Computed values

Within r²SCAN, Co1 Rh1 Si2 Y1 (I-4m2) is found to have a field gradient Vzz (Rh) of -2.24 ×10²¹ V/m², a field gradient's asymmetry (Rh) of 0.00, a field gradient Vzz (Si) of 1.42 ×10²¹ V/m² and a field gradient's asymmetry (Si) of 0.40.
Within r2SCAN+rVV10, S1 Te1 Zr1 (P3m1) is found to have a field gradient Vzz (Zr) of -0.60 ×10²¹ V/m², a field gradient's asymmetry (Zr) of 0.00, a quadrupole coupling size (Zr) of 2.56 MHz, a highest NQR line (Zr) of 0.768 MHz, a field gradient Vzz (Te) of -9.53 ×10²¹ V/m² and a field gradient's asymmetry (Te) of 0.00.
K2 La1 O4 Pu1 (P2/m) was studied in r2SCAN+U, where its field gradient Vzz (La) equals 19.3 ×10²¹ V/m², its field gradient's asymmetry (La) equals 0.08, its quadrupole coupling size (La) equals 96.1 MHz and its highest NQR line (La) equals 20.6 MHz.
La2 O6 S1 (I-42m) was studied in r²SCAN, where its field gradient Vzz (La) equals -19.3 ×10²¹ V/m², its field gradient's asymmetry (La) equals 0.33, its quadrupole coupling size (La) equals 96.2 MHz, its highest NQR line (La) equals 20.4 MHz, its field gradient Vzz (S) equals -0.28 ×10²¹ V/m² and its field gradient's asymmetry (S) equals 0.00.
Within r²SCAN, Al2 Gd1 Hg1 Mg3 Y2 (Amm2) is found to have a field gradient Vzz (Gd) of -10.1 ×10²¹ V/m², a field gradient's asymmetry (Gd) of 0.83, a quadrupole coupling size (Gd) of 309 MHz, a highest NQR line (Gd) of 171 MHz, a field gradient Vzz (Y) of -5.28 ×10²¹ V/m² and a field gradient's asymmetry (Y) of 0.75.
I6 In2 Pb1 (R3) was studied in r2SCAN+rVV10, where its field gradient Vzz (Pb) equals -0.30 ×10²¹ V/m² and its field gradient's asymmetry (Pb) equals 0.00.
Pt6 Y5 Zr1 (Immm) was studied in r²SCAN, where its field gradient Vzz (Zr) equals -0.76 ×10²¹ V/m², its field gradient's asymmetry (Zr) equals 0.68, its quadrupole coupling size (Zr) equals 3.24 MHz and its highest NQR line (Zr) equals 0.904 MHz.
Mg5 Pd6 Si1 (Cmmm) was studied in r²SCAN, where its field gradient Vzz (Si) equals -0.90 ×10²¹ V/m² and its field gradient's asymmetry (Si) equals 0.59.
Sr2ThF8 (I4/mmm) was studied in r²SCAN, where its field gradient Vzz (Sr) equals 1.70 ×10²¹ V/m², its field gradient's asymmetry (Sr) equals 0.00, its quadrupole coupling size (Sr) equals 12.6 MHz, its highest NQR line (Sr) equals 2.09 MHz, its field gradient Vzz (Th) equals -18.1 ×10²¹ V/m² and its field gradient's asymmetry (Th) equals 0.00.
Within r²SCAN, In1 Pd1 Pt2 (I-4m2) is found to have a field gradient Vzz (Pd) of 4.98 ×10²¹ V/m², a field gradient's asymmetry (Pd) of 0.00, a quadrupole coupling size (Pd) of 79.5 MHz, a highest NQR line (Pd) of 23.9 MHz, a field gradient Vzz (In) of -0.94 ×10²¹ V/m² and a field gradient's asymmetry (In) of 0.00.
B4 Ir3 Sc1 (P6_3/m) was studied in r²SCAN, where its field gradient Vzz (Sc) equals -0.03 ×10²¹ V/m².
Within r2SCAN+rVV10, Cl8 Fr2 Hg3 (Cm) is found to have a field gradient Vzz (Fr) of 13.5 ×10²¹ V/m² and a field gradient's asymmetry (Fr) of 0.56.
Within r2SCAN+rVV10, Be1 Te2 Zn1 (R3m) is found to have a field gradient Vzz (Zn) of -0.055 ×10²¹ V/m², a field gradient's asymmetry (Zn) of 0.00, a quadrupole coupling size (Zn) of 0.162 MHz, a highest NQR line (Zn) of 0.049 MHz, a field gradient Vzz (Be) of -0.042 ×10²¹ V/m² and a field gradient's asymmetry (Be) of 0.00.
Ba4 I2 N4 W1 (P2_1) was studied in r2SCAN+rVV10, where its field gradient Vzz (W) equals 9.89 ×10²¹ V/m² and its field gradient's asymmetry (W) equals 0.75.
Ag1 Br6 Cd1 Na2 (P1) was studied in r2SCAN+rVV10, where its field gradient Vzz (Ag) equals -5.68 ×10²¹ V/m², its field gradient's asymmetry (Ag) equals 0.03, its field gradient Vzz (Cd) equals -9.71 ×10²¹ V/m² and its field gradient's asymmetry (Cd) equals 0.14.
Within r2SCAN+U+rVV10, Br6 Cl2 Mn1 Pb3 (C2/m) is found to have a field gradient Vzz (Mn) of -0.79 ×10²¹ V/m², a field gradient's asymmetry (Mn) of 0.81, a quadrupole coupling size (Mn) of 6.30 MHz, a highest NQR line (Mn) of 1.72 MHz, a field gradient Vzz (Cl) of -6.96 ×10²¹ V/m² and a field gradient's asymmetry (Cl) of 0.86.
Al1 Pd4 Zn1 (Pnma) was studied in r²SCAN, where its field gradient Vzz (Zn) equals 3.59 ×10²¹ V/m², its field gradient's asymmetry (Zn) equals 0.36, its quadrupole coupling size (Zn) equals 10.6 MHz, its highest NQR line (Zn) equals 3.10 MHz, its field gradient Vzz (Al) equals 1.26 ×10²¹ V/m² and its field gradient's asymmetry (Al) equals 0.55.
Within r2SCAN+rVV10, Fr2KTlBr6 (Fm-3m) is found to have a field gradient Vzz (Fr) of 0.00 ×10²¹ V/m², a field gradient Vzz (K) of 0.00 ×10²¹ V/m², a field gradient Vzz (Tl) of 0.00 ×10²¹ V/m², a field gradient Vzz (Br) of 26.7 ×10²¹ V/m², a field gradient's asymmetry (Br) of 0.00 and a quadrupole coupling size (Br) of 199 MHz.
Within r2SCAN+rVV10, Ag1 Br5 Rb1 Y1 (C2/c) is found to have a field gradient Vzz (Y) of 3.16 ×10²¹ V/m² and a field gradient's asymmetry (Y) of 0.83.
Al2 Y2 Zn1 (P4/mbm) was studied in r²SCAN, where its field gradient Vzz (Al) equals -3.06 ×10²¹ V/m², its field gradient's asymmetry (Al) equals 0.46, its quadrupole coupling size (Al) equals 10.9 MHz and its highest NQR line (Al) equals 3.13 MHz.
Within r2SCAN+U, Co2 F7 K3 (C2) is found to have a field gradient Vzz (Co) of 9.79 ×10²¹ V/m², a field gradient's asymmetry (Co) of 0.23, a quadrupole coupling size (Co) of 99.4 MHz and a highest NQR line (Co) of 21.2 MHz.
Ti2Ni2Cu2InGa (P-4m2) was studied in r²SCAN, where its field gradient Vzz (Ga) equals 1.06 ×10²¹ V/m², its field gradient's asymmetry (Ga) equals 0.00, its quadrupole coupling size (Ga) equals 4.39 MHz and its highest NQR line (Ga) equals 2.19 MHz.
Ag4 Ca1 In2 Mg1 (R-3m) was studied in r²SCAN, where its field gradient Vzz (Ca) equals -0.32 ×10²¹ V/m², its field gradient's asymmetry (Ca) equals 0.00, its quadrupole coupling size (Ca) equals 0.320 MHz, its highest NQR line (Ca) equals 0.069 MHz, its field gradient Vzz (Mg) equals -0.07 ×10²¹ V/m² and its field gradient's asymmetry (Mg) equals 0.00.
Within r²SCAN, Au1 Cu1 La2 Pt1 (P2_1/m) is found to have a field gradient Vzz (Cu) of -2.84 ×10²¹ V/m², a field gradient's asymmetry (Cu) of 0.78, a quadrupole coupling size (Cu) of 15.1 MHz and a highest NQR line (Cu) of 8.29 MHz.
Zr4AuN2 (Cmcm) was studied in r²SCAN, where its field gradient Vzz (N) equals 0.29 ×10²¹ V/m², its field gradient's asymmetry (N) equals 0.49, its quadrupole coupling size (N) equals 0.143 MHz and its highest NQR line (N) equals 0.125 MHz.
B3 O6 Sc1 (C2) was studied in r²SCAN, where its field gradient Vzz (Sc) equals -3.95 ×10²¹ V/m², its field gradient's asymmetry (Sc) equals 0.36, its quadrupole coupling size (Sc) equals 21.0 MHz and its highest NQR line (Sc) equals 4.44 MHz.
Within r2SCAN+rVV10, C4H16I4N2O2Sn (P2_1/c) is found to have a field gradient Vzz (N) of 1.46 ×10²¹ V/m², a field gradient's asymmetry (N) of 0.70, a quadrupole coupling size (N) of 0.722 MHz, a highest NQR line (N) of 0.667 MHz, a field gradient Vzz (Sn) of -5.13 ×10²¹ V/m² and a field gradient's asymmetry (Sn) of 0.15.
Within r²SCAN, Ag1 Au4 Ba2 Zn3 (P-4m2) is found to have a field gradient Vzz (Ba) of -0.89 ×10²¹ V/m², a field gradient's asymmetry (Ba) of 0.38, a quadrupole coupling size (Ba) of 5.07 MHz, a highest NQR line (Ba) of 2.60 MHz, a field gradient Vzz (Ag) of 4.68 ×10²¹ V/m² and a field gradient's asymmetry (Ag) of 0.00.
Within r2SCAN+U, Cr3 F12 Mg1 Tl2 (R-3m) is found to have a field gradient Vzz (Cr) of 1.96 ×10²¹ V/m², a field gradient's asymmetry (Cr) of 0.23, a quadrupole coupling size (Cr) of 7.12 MHz and a highest NQR line (Cr) of 3.59 MHz.
Ca1 La1 S4 Sr2 (P2/m) was studied in r2SCAN+rVV10, where its field gradient Vzz (Ca) equals -0.21 ×10²¹ V/m², its field gradient's asymmetry (Ca) equals 0.72, its quadrupole coupling size (Ca) equals 0.208 MHz, its highest NQR line (Ca) equals 0.042 MHz, its field gradient Vzz (La) equals 1.49 ×10²¹ V/m² and its field gradient's asymmetry (La) equals 0.88.
Al1 Cu2 Ga1 Te4 (I-4) was studied in r2SCAN+rVV10, where its field gradient Vzz (Ga) equals -0.088 ×10²¹ V/m², its field gradient's asymmetry (Ga) equals 0.00, its quadrupole coupling size (Ga) equals 0.366 MHz, its highest NQR line (Ga) equals 0.183 MHz, its field gradient Vzz (Al) equals 0.019 ×10²¹ V/m² and its field gradient's asymmetry (Al) equals 0.00.
Se2 Ta5 (I4/mmm) was studied in r2SCAN+rVV10, where its field gradient Vzz (Se) equals 6.22 ×10²¹ V/m² and its field gradient's asymmetry (Se) equals 0.00.